Simulation summary

formula & symmetry & system & method & remark & result \\
\hline
Cd$_{3}$HgS$_{5}$Zn & P1 & neutral Cd vacancy ($\mathrm{V_{Cd}}$) (site 3 of 3), 30-atom cell, from the pure elements & LDA & doubtful: it includes the strain energy of another functional's geometry & E$_{f}$ 4.1 eV \\
Cu$_{3}$SiY$_{2}$ & Fmmm & neutral Cu vacancy ($\mathrm{V_{Cu}}$) (site 1 of 2), 36-atom cell & r2SCAN+SOC & - & density of electronic states g(E) within roughly 0.4 eV on either side of the Fermi level 0.565 states/eV per atom \\
Co$_{5}$Cu$_{2}$ & R$\bar{3}$m & - & r2SCAN+rVV10 & - & density of electronic states g(E) within roughly 0.2 eV on either side of the Fermi level 0.635 states/eV per atom; spin polarization near the Fermi level -58.25 %; highest spin magnetic moment among all atomic sites 1.891 Bohr magnetons \\
NbNi$_{5}$ & F$\bar{4}$3m & - & rev-vdW-DF2 & - & density of electronic states g(E) within roughly 0.4 eV on either side of the Fermi level 0.986 states/eV per atom \\
KAg2 & P63/mmc & (10-10) surface, 9.9 Å film & PET-MAD-S 1.6 (machine-learned potential) & - & surface energy σ 0.3 J/m^2 \\
In3Al4As4Sb3 & Cm & Ge substituting for Al (site 4 of 4), 1 in 12 & r2SCAN+SOC & doubtful: it includes the strain energy of another functional's geometry & substitution energy 1.3 eV \\
Cu$_{2}$Ti$_{3}$W & P4/mmm & - & HSE06 & - & ΔH$_{f}$ 0.0 eV/atom \\
AgY$_{4}$ & I4/mmm & - & PBEsol & - & density of electronic states g(E) within roughly 0.4 eV on either side of the Fermi level 1.381 states/eV per atom \\